First-principles data

| formula | theory | remark | result |
|---|---|---|---|
| asymmetric 54.0° grain boundary (-2 -11 8)/(-4 -1 2) (Σ63) in fcc Ir | RPBE | not checked against measurements; a lower structure may exist | grain boundary formation energy 1.82 J/m2 |
| the Σ83 (735)[11-2] symmetric tilt grain boundary in bcc W | RPBE | the same calculation in r2SCAN missed its lab check | σ_GB (grain boundary energy) 2.447 J/m2 |
| the (413) twin boundary in C11b MoSi2 | RPBE | not checked against measurements | σ_GB (grain boundary energy) 1.985 J/m2 |
| 49.1°[111] (0 1 -1)/(-4 5 -1) ATGB in fcc Rh | DFT-PBEsol | not checked against measurements | grain boundary formation energy 1.7 J/m2 |